First-principles data

crystal  case  method  remark  result
solid Al2Cu2(OtBu)8  molecular solid crystallizing in P-1, primitive cell containing 1 formula unit  r²SCAN-D4//rev-vdW-DF2  the same calculation in rev-vdW-DF2 missed its lab check on differences between like compounds; the crystal's bond lengths may be wrong, to judge by measurements  static sublimation energy (no vibrations) 150.8 kJ/mol; sublimation enthalpy at 298 K (estimated as the static energy minus 2RT) 145.9 kJ/mol; D4 dispersion part of the static sublimation energy 117.3 kJ/mol
solid Zn(C7H9N)2(C2H3OS)2 (C7H9N has SMILES Cc1cncc(C)c1, C2H3OS has SMILES CC(=O)[S-])  P-1 molecular crystal with 2 formula units in the primitive unit cell  PBE0-D4//rev-vdW-DF2  the same calculation in rev-vdW-DF2 missed its lab check on differences between like compounds  static sublimation energy (no vibrations) 175.2 kJ/mol; sublimation enthalpy at 298 K (estimated as the static energy minus 2RT) 170.3 kJ/mol; D4 dispersion part of the static sublimation energy 165.7 kJ/mol
sublimation 2 Pr(C2H12B2N)3(s) → Pr2B12C12H72N6(g) (C2H12B2N has SMILES [BH3-][N+]([BH3-])(C)C)  one-dimensional polymer, space group P21/c, primitive-cell Z = 4  rev-vdW-DF2  this method missed its lab check on differences between like compounds; this functional's sublimation energies depend on the pseudopotentials  static sublimation energy (no vibrations) 198.4 kJ/mol; sublimation enthalpy at 298 K (estimated as the static energy minus 2RT) 193.5 kJ/mol
solid Pb(C9H10NS2)2 (C9H10NS2 has SMILES CN(Cc1ccccc1)C(=S)[S-])  P2/c molecular crystal with 2 formula units in the primitive unit cell  r²SCAN+rVV10//rev-vdW-DF2  the same calculation in rev-vdW-DF2 missed its lab check on differences between like compounds  static sublimation energy (no vibrations) 216.8 kJ/mol; sublimation enthalpy at 298 K (estimated as the static energy minus 2RT) 211.8 kJ/mol
solid C12H26Br2N2Si (SMILES CC1C(C)N(C(C)(C)C)[Si](Br)(Br)N1C(C)(C)C)  molecular crystal, P21/c, Z = 4 (primitive cell), ordered model of the disordered structure  PBE0-D4//rev-vdW-DF2  the same calculation in rev-vdW-DF2 missed its lab check on differences between like compounds  static sublimation energy (no vibrations) 85.1 kJ/mol; sublimation enthalpy at 298 K (estimated as the static energy minus 2RT) 80.2 kJ/mol; D4 dispersion part of the static sublimation energy 97.1 kJ/mol
sublimation 1/2 Ti2(C6H15NSi)2(NMe2)4(s) → TiC10H27N3Si(g) (C6H15NSi has SMILES CC(C)(C)[Si](C)(C)[N-2])  P21/c molecular crystal with 2 formula units in the primitive unit cell  rev-vdW-DF2  this method missed its lab check on differences between like compounds; this functional's sublimation energies depend on the pseudopotentials  static sublimation energy (no vibrations) 289.9 kJ/mol; sublimation enthalpy at 298 K 285.9 kJ/mol
solid Mo(iPr-amd)(C5Me5)(CO)2  orthorhombic molecular crystal, Pnma (No. 62), Z = 4  r²SCAN+rVV10//rev-vdW-DF2  the same calculation in rev-vdW-DF2 missed its lab check on differences between like compounds  static sublimation energy (no vibrations) 133.0 kJ/mol; sublimation enthalpy at 298 K (estimated as the static energy minus 2RT) 128.1 kJ/mol
solid Al(C4H10NO)(tBu)2 (C4H10NO has SMILES CNCCC[O-])  molecular crystal, space group Pbcn, 8 formula units per primitive cell, hypothetical packing copied from the Ga analogue  r²SCAN-D4//rev-vdW-DF2  the same calculation in rev-vdW-DF2 missed its lab check on differences between like compounds  static sublimation energy (no vibrations) 106.0 kJ/mol; sublimation enthalpy at 298 K (estimated as the static energy minus 2RT) 101.1 kJ/mol; D4 dispersion part of the static sublimation energy 57.2 kJ/mol
solid Nb(C2H6Se)Cl5 (C2H6Se has SMILES C[Se]C)  molecular crystal, space group Cmc21, 2 formula units per primitive cell  PBE0-D4//rev-vdW-DF2  the same calculation in rev-vdW-DF2 missed its lab check on differences between like compounds  static sublimation energy (no vibrations) 91.2 kJ/mol; sublimation enthalpy at 298 K 86.5 kJ/mol; D4 dispersion part of the static sublimation energy 92.7 kJ/mol
sublimation Cu2(C9H18N2)2(OtBu)2(s) → Cu2(C9H18N2)2(OtBu)2(g) (C9H18N2 has SMILES CC(C)N1[C-]=[N+](C(C)C)CC1)  P21/c molecular crystal with 2 formula units in the primitive unit cell  rev-vdW-DF2  this method missed its lab check on differences between like compounds; this functional's sublimation energies depend on the pseudopotentials  static sublimation energy (no vibrations) 183.9 kJ/mol; sublimation enthalpy at 298 K (estimated as the static energy minus 2RT) 179.0 kJ/mol; energy to separate the crystal into unrelaxed molecules 192.2 kJ/mol; energy change of a free molecule on relaxing from its shape in the crystal -8.3 kJ/mol
solid Zn(tmeda)(C8H4F3O2S)2 (C8H4F3O2S has SMILES O=C(C=C([O-])C(F)(F)F)c1cccs1)  P21/c molecular crystal with 4 formula units in the primitive unit cell  r²SCAN-D4//rev-vdW-DF2  the same calculation in rev-vdW-DF2 missed its lab check on differences between like compounds  static sublimation energy (no vibrations) 147.9 kJ/mol; sublimation enthalpy at 298 K 142.5 kJ/mol; D4 dispersion part of the static sublimation energy 89.1 kJ/mol
solid-state Al(NH3)Cl3  molecular crystal, space group Pbca, Z = 8  rev-vdW-DF2  this method missed its lab check on differences between like compounds; this functional's sublimation energies depend on the pseudopotentials  static sublimation energy (no vibrations) 111.6 kJ/mol; sublimation enthalpy at 298 K 107.1 kJ/mol; energy to separate the crystal into unrelaxed molecules 123.0 kJ/mol; energy change of a free molecule on relaxing from its shape in the crystal -11.4 kJ/mol
solid Mo(C2HF2N)(CO)5 (C2HF2N has SMILES [C-]#[N+]C(F)F)  molecular solid in P-1, primitive cell of 2 formula units, assumed to pack like the corresponding chromium compound  rev-vdW-DF2  this method missed its lab check on differences between like compounds; this functional's sublimation energies depend on the pseudopotentials  static sublimation energy (no vibrations) 89.9 kJ/mol; sublimation enthalpy at 298 K 84.1 kJ/mol; energy to separate the crystal into unrelaxed molecules 91.3 kJ/mol; energy change of a free molecule on relaxing from its shape in the crystal -1.3 kJ/mol
solid Ga(py)I3  P-1 molecular crystal with 2 formula units in the primitive unit cell  rev-vdW-DF2  this method missed its lab check on differences between like compounds; this functional's sublimation energies depend on the pseudopotentials  static sublimation energy (no vibrations) 120.9 kJ/mol; sublimation enthalpy at 298 K 115.7 kJ/mol; energy to separate the crystal into unrelaxed molecules 124.1 kJ/mol; energy change of a free molecule on relaxing from its shape in the crystal -3.2 kJ/mol
solid Zr(C4H14NSi2)(OiPr)(C5H5)2 (C4H14NSi2 has SMILES C[SiH](C)[N-][SiH](C)C)  molecular crystal, P21/c, Z = 4 (primitive cell), ordered model of the disordered structure  rev-vdW-DF2  this method missed its lab check on differences between like compounds; this functional's sublimation energies depend on the pseudopotentials  static sublimation energy (no vibrations) 123.7 kJ/mol; sublimation enthalpy at 298 K (estimated as the static energy minus 2RT) 118.8 kJ/mol; energy to separate the crystal into unrelaxed molecules 127.0 kJ/mol; energy change of a free molecule on relaxing from its shape in the crystal -3.3 kJ/mol
solid Ru(C5Me5)(C6H5BN) (C6H5BN has SMILES N#CB1C=CC=C[CH-]1)  P21/c molecular crystal with 4 formula units in the primitive unit cell  r²SCAN+rVV10//rev-vdW-DF2  the same calculation in rev-vdW-DF2 missed its lab check on differences between like compounds  static sublimation energy (no vibrations) 136.1 kJ/mol; sublimation enthalpy at 298 K (estimated as the static energy minus 2RT) 131.1 kJ/mol
solid Zn(C9H12N2)(acac)2 (C9H12N2 has SMILES c1cc(N2CCCC2)ccn1)  molecular crystal, space group Fdd2, 2 formula units per primitive cell  PBE0-D4//rev-vdW-DF2  the same calculation in rev-vdW-DF2 missed its lab check on differences between like compounds  static sublimation energy (no vibrations) 180.4 kJ/mol; sublimation enthalpy at 298 K (estimated as the static energy minus 2RT) 175.5 kJ/mol; D4 dispersion part of the static sublimation energy 174.2 kJ/mol
solid Sn(iPr-amd)2  molecular crystal, space group Pbca, Z = 8  r²SCAN-D4//rev-vdW-DF2  the same calculation in rev-vdW-DF2 missed its lab check on differences between like compounds  static sublimation energy (no vibrations) 112.9 kJ/mol; sublimation enthalpy at 298 K 108.8 kJ/mol; D4 dispersion part of the static sublimation energy 77.1 kJ/mol
solid Cu(C9H27Si4)(C5H8N2) (C9H27Si4 has SMILES C[Si](C)(C)[Si-]([Si](C)(C)C)[Si](C)(C)C, C5H8N2 has SMILES Cn1[c-][n+](C)cc1)  C2/c molecular crystal with 4 formula units in the primitive unit cell  r²SCAN+rVV10//rev-vdW-DF2  the same calculation in rev-vdW-DF2 missed its lab check on differences between like compounds  static sublimation energy (no vibrations) 142.8 kJ/mol; sublimation enthalpy at 298 K (estimated as the static energy minus 2RT) 137.9 kJ/mol
solid Ru(C5H3BrI)(C5H5) (C5H3BrI has SMILES Brc1c[cH-]cc1I)  molecular crystal, space group P212121, 4 formula units per primitive cell, hypothetical packing copied from the Fe analogue  r²SCAN+rVV10//rev-vdW-DF2  the same calculation in rev-vdW-DF2 missed its lab check on differences between like compounds  static sublimation energy (no vibrations) 106.7 kJ/mol; sublimation enthalpy at 298 K 101.9 kJ/mol
the sublimation 1/2 Ta2(NEt2)4Cl6(s) → TaC8Cl3H20N2(g)  molecular crystal, space group P-1, 2 formula units per primitive cell  PBE0-D4//rev-vdW-DF2  the same calculation in rev-vdW-DF2 missed its lab check on differences between like compounds  static sublimation energy (no vibrations) 108.6 kJ/mol; sublimation enthalpy at 298 K (estimated as the static energy minus 2RT) 103.6 kJ/mol
solid Mo(C8H11N)(CO)3 (C8H11N has SMILES CN(C)c1ccccc1)  molecular solid in P-1, primitive cell of 4 formula units, assumed to pack like the corresponding chromium compound  r²SCAN-D4//rev-vdW-DF2  the same calculation in rev-vdW-DF2 missed its lab check on differences between like compounds  static sublimation energy (no vibrations) 122.4 kJ/mol; sublimation enthalpy at 298 K (estimated as the static energy minus 2RT) 117.5 kJ/mol; D4 dispersion part of the static sublimation energy 56.2 kJ/mol
solid Zr(C9H19O4Si2)2(OSiMe3)2 (C9H19O4Si2 has SMILES C[Si](C)(C)OC(=O)C=C([O-])O[Si](C)(C)C)  C2/c molecular crystal with 2 formula units in the primitive unit cell  PBE0-D4//rev-vdW-DF2  the same calculation in rev-vdW-DF2 missed its lab check on differences between like compounds; the volume may be wrong, to judge by measurements  static sublimation energy (no vibrations) 156.5 kJ/mol; sublimation enthalpy at 298 K 151.8 kJ/mol; D4 dispersion part of the static sublimation energy 193.4 kJ/mol
sublimation 1/2 Sb2Cl10(s) → Cl5Sb(g) (SMILES [Cl][Sb-]1([Cl])([Cl])([Cl])[Cl+][Sb-]([Cl])([Cl])([Cl])([Cl])[Cl+]1)  P21/c molecular crystal with 4 formula units in the primitive unit cell  rev-vdW-DF2  this method missed its lab check on differences between like compounds; this functional's sublimation energies depend on the pseudopotentials  static sublimation energy (no vibrations) 79.7 kJ/mol; sublimation enthalpy at 298 K 74.8 kJ/mol